Computed values

formula	space group	system	functional	remark	result
single gas-phase pair of neutral Cl and Pd atoms	-	lowest state found, referenced to the free atoms	scalar-relativistic MP2	not checked against measurements	potential energy of interaction with the atoms 0.7 Å apart 494.0 eV; potential energy of interaction with the atoms 0.8 Å apart 293.3 eV; potential energy of interaction with the atoms 0.9 Å apart 174.3 eV; potential energy of interaction with the atoms 1 Å apart 105.8 eV; potential energy of interaction with the atoms 1.1 Å apart 65.20 eV; potential energy of interaction with the atoms 1.2 Å apart 40.44 eV
the gas-phase silylation SnCl4 + SiH2Cl2 → Sn(SiHCl2)Cl3 + HCl	-	-	CCSD(T)//ωB97X-D3(BJ)	not checked against measurements	enthalpy of reaction at 298 K 49.0 kJ/mol
the aqueous cleavage of the Si-N bond of SiF3-N(SiH3)2 (a cluster model of silicon nitride) by HF with H3O⁺	-	3 further explicit waters, etchant at 1 mol/L, its parts already together, associative path	PBE0-D3(BJ)/SMD//B3LYP-D4	this method missed its lab check	ΔGRC relative to isolated reactants (T = 25 °C) 37.2 kJ/mol; ΔG‡(TS1) vs. separated reactants (Si–F formation + H transfer, 25 °C) 53.9 kJ/mol; Gibbs free energy at 25 °C of adduct intermediate Int1 referenced to the infinitely separated reactants 39.2 kJ/mol; Gibbs free energy of the second transition state (H transfer) relative to the separated reactants at 25 °C 40.3 kJ/mol; Gibbs free energy of the second intermediate (adduct) relative to the separated reactants at 25 °C 7.3 kJ/mol; Gibbs free energy change from the isolated reactants to transition state 3 (silicon–nitrogen bond scission) at 25 °C 20.6 kJ/mol
monoclinic (P21/c) HfO2 with Sr on 6.25% of the cation sites and compensating vacancies on 3.12% of the O sites	-	clamped to the polar phase's (111) plane at +2% biaxial strain, in its own lowest orientation, one quasi-random Hf30Sr2O62 cell	r2SCAN+rVV10	-	Sr effective coordination number 5.8; average length of bonds to Sr 2.407 Å; Hf effective coordination number 6.5; average length of bonds to Hf 2.117 Å; O effective coordination number 3.3; average length of bonds to O 2.120 Å
CH₃CC(a) → CH₂CC(a) + H(a) step on the C49-TiSi₂(021) slab terminated by Si (bulk cell with a < c < b)	-	-	harmonic transition-state theory on RPBE//rev-vdW-DF2	-	log10(k1/s⁻¹), forward step, T = 200 °C -0.1; log10(k1/s⁻¹), forward step, T = 300 °C 2.1; log10(k1/s⁻¹), forward step, T = 400 °C 3.7; log10 kb (s⁻¹ per site, unit coverages) at 300 °C 4.3
monoclinic HfO2(010) between W(110) electrodes	-	model's 45 W atoms bonded to 14 W in the electrode in a stack	PBEsol on r2SCAN geometries	atoms' shifts narrowly missed their lab check; one small model of the interface	mean W 4f XPS binding-energy shift (initial-state approximation, referenced to the mean line position inside the electrode) -0.01 eV; W 4f ΔBE (initial state, min) vs. the electrode-interior average -0.09 eV; maximum W 4f initial-state CLS with respect to the average line position in the electrode interior 0.08 eV
beta-Si3N4	P63/m	O on N's site, 2c (on the threefold axis) N site, charge -1, no free-carrier scattering, averaged over directions	HSE06 (partly with r2SCAN force constants) + T-matrix and Boltzmann transport	the same calculation in r2SCAN missed its lab check on dopants that give free carriers; the defect's scattering is probably a little low; this method makes the pure crystal's conductivity far too high	300 K lattice thermal conductivity at a defect density of 1E17 cm-3 204 W/m·K; lattice thermal conductivity κL (300 K, 1e18 defects/cm³) 201 W/m·K; κ_lat(300 K) at a defect concentration of 1×10¹⁹ cm⁻³ 181 W/m·K; κL at 300 K with 1 × 10²⁰ defects/cm³ 112 W/m·K; phonon heat conductivity for 1 × 10²¹ defects per cubic centimeter at 300 K 47.4 W/m·K
gas-phase dissociative electron attachment e⁻ + NbMe4 → NbMe3⁻ + CH3	-	-	ωB97M-V//ωB97X-D3(BJ)	not checked against measurements	thermochemical threshold at 0 K 2.21 eV
amorphous In-Ga-Zn oxide (In:Ga:Zn = 3:1:1)	-	Ga atom (bonded to 4 O; 3.86 Å from the defect) at an O vacancy holding one H (charge -1; as H on metal; the missing O was bonded to 3 In and 1 Ga; nearest metals Ga at 1.4 Å, In at 2.0 Å, In at 2.5 Å, In at 3.6 Å and Ga at 3.9 Å)	LAK on r2SCAN geometries	such values missed their lab check; a learned potential made the glass; metals trap two of the electrons, and in HSE06 such forms are almost never as stable as charge +1	nuclear quadrupole coupling constant C_Q of ⁷¹Ga 9.3 MHz
Al	Fm-3m	Mo on Al's site at the intrinsic stacking fault on (111)	PBEsol on rescaled r2SCAN geometries (VASP)	not checked against measurements; the reference site may not be converged	ΔE_seg (site adjacent to the fault plane, nearest position, negative = segregation favored) 0.026 eV; E_seg at the most stable site near the fault, negative for binding -0.070 eV
PEt3 adsorbed on α-cristobalite SiO2(101) with 4.9 single silanols per nm²	-	associative (non-dissociative) adsorption at 0.61 nm⁻²	r2SCAN+rVV10	-	slab deformation energy 0.17 eV; molecular deformation energy on adsorption 0.04 eV; ΔE_int of the deformed adsorbate and slab -1.07 eV; non-local van der Waals contribution to the adsorption energy -0.35 eV
ruthenium (Ru)	P6₃/mmc	freestanding 1.07 nm thick membrane with (0001) surface orientation, made, 5 atomic planes, ordered array of 7.9 F adatoms per nm² on the upper surface	r²SCAN	-	separation of atomic planes 1 and 2 from the top after relaxation 2.038 Å; separation of atomic planes 2 and 3 from the top after relaxation 2.165 Å; separation of atomic planes 3 and 4 from the top after relaxation 2.151 Å
electron-induced heterolysis CH₂OH → CH₂⁺ + OH⁻ in the gas phase	-	parent molecule: hydroxymethyl radical	CCSD(T)//ωB97X-D3(BJ)	not checked against measurements	thermochemical threshold at 0 K 13.05 eV
Mg-doped anatase TiO₂ with 2 Mg substituting for Ti and 2 oxygen vacancies per 8 formula units	-	lowest-energy configuration in the search, zero-stress geometry, symmetry P21, a ≤ b along the parent anatase axes, single-domain crystal at constant strain, 0 K	GGA-PBEsol	the same calculation in r2SCAN+rVV10 missed its lab check; the anatase cell is probably only metastable; the anatase cell is partly reconstructed	lowest eigenvalue of ε(0) 15.8; middle eigenvalue of the static dielectric tensor 19.7; static relative permittivity εr (maximum principal value) 23.3
AsH₃ on rutile-phase SnO₂(110) bearing 4.7 singly coordinated OH and 4.7 bridging OH per nm²	-	associative (non-dissociative) adsorption at 0.78 nm⁻²	HSE06-D3//r2SCAN+rVV10	not checked against measurements; depends on the slab's thickness	Ead (negative values indicate attraction to the surface) -0.35 eV
uncovered (111) face of rhodium	-	O atom (in C4MoO4; bonded to C; O-C 1.14 Å; one of 2 alike) of reacted Mo(CO)6 (split into C4MoO4 (on Rh) and 2 × CO (on Rh)), surface concentration Γ = 1.01 nm⁻²	RPBE ΔSCF on r2SCAN+rVV10 geometries	its lab check passed, but had no case like this; other products may be lower; a charge-transfer final state, so the main line may lie higher	BE(O 1s) relative to the Fermi edge with single-line experimental calibration 531.55 eV
non-crystalline HfO₂ with 6.7 surface OH groups per square nanometer	-	reaction O-H* + HfCl4 → O-HfCl3* + HCl at a full inhibitor layer of butylamine (bound by BuNH2 + OH* → C4H10N* + H2O; 4.2 per nm²), at a gas pressure of 10 Pa, in a 1.19 nm² simulation cell	transition-state theory on rev-vdW-DF2//r2SCAN+rVV10	not checked against measurements; from a constrained structure, not a true saddle; one patch of a glass that a learned potential made; the top may be a constrained point on the way into the layer; with estimated vibrations	log k (base 10, k in s⁻¹) for the surface reaction from the adsorbed state at 250 °C 8.8
rutile TiO₂ codoped with 2 P_Ti and 2 N_O per 8 f.u.	-	energetically most favorable arrangement found, no external stress, C2 space group, axes of the rutile parent cell with a ≤ b, single-domain fixed-cell response at 0 K	GGA-PBEsol	the same calculation in r2SCAN+rVV10 missed its lab check; the rutile cell is partly reconstructed; undoped rutile TiO2 comes out much too soft	orientationally averaged static dielectric constant 27.6; total (electronic + ionic) dielectric constant along a 17.8; εb(0) 17.8; static relative permittivity along the c axis 47.2
amorphous WO₃ with 4.1 OH/nm² (model of the native oxide on W)	-	MoOF4 adsorbed, at a gas pressure of 10 Pa, in a 1.46 nm² simulation cell	transition-state theory on ωB97M-V//r2SCAN+rVV10	not checked against measurements; one patch of a glass that a learned potential made	lg θeq for molecular adsorption at 250 °C, with no reactions considered -4.1
adsorbate-free Si(001)-(2×1)	-	reaction H2O(g) → OH* + H* (dissociative adsorption) at neighbouring atoms of two dimers in one row (bare Si and bare Si), slab model with a 2.36 nm² lateral cell	RPBE//r2SCAN+rVV10	not checked against measurements	pre-reaction adsorption energy, negative when bound -0.45 eV
the first transition state in the aqueous cleavage of the Si-Si bond of SiH2(OH)-Si(OH)3 (a cluster model of silicon) by HF	-	3 further explicit waters, etchant at 1 mol/L, associative path; at this point: Si-F forms and 2 H transfers	ωB97M-V/SMD//B3LYP-D4	-	Wiberg bond index of the Si–Si bond to the leaving group 0.87; IAO partial charge of the central Si 0.78 e; leaving-silicon IAO charge 1.52 e; Wiberg bond order (WBO) of the forming silicon–fluorine bond 0.09
4H-silicon carbide	-	P–C defect pair (P(Si)–Cᵢ), 4H polytype, charge +1, spin 1, on the hexagonal site of Si, about Cs symmetry, nucleus: Si with 4 C at 1.82 to 1.90 Å, 2.56 Å from the atom with the most spin	r2SCAN on HSE06 geometries	the isotropic part lacks core polarization	isotropic hyperfine constant a(²⁹Si) -27.4 MHz; ²⁹Si anisotropic HFCC A_aniso (A∥ = A_iso + 2A_aniso) -2.59 MHz
the gas-phase silylation SiCl(CH3)3 + Si2H6 → CH3Si(CH3)2SiH3 + SiH3Cl	-	-	transition-state theory with Eckart tunneling on ωB97M-V//ωB97X-D3(BJ)	not checked against measurements	log10 of the reaction efficiency k/k_coll at 100 °C in the high-pressure limit -42.5; log10 of the reaction efficiency k/k_coll at 200 °C in the high-pressure limit -34.7; log10 of the reaction efficiency k/k_coll at 300 °C in the high-pressure limit -29.6; log10 of the reaction efficiency k/k_coll at 400 °C in the high-pressure limit -26.0
electron-impact ion-pair formation from gas-phase Mo(C₆H₆)(CO)₃ producing Mo(CO)₃⁻ and C₆H₆⁺	-	-	ωB97M-V//ωB97X-D3(BJ)	not checked against measurements	thermochemical threshold at 0 K 10.65 eV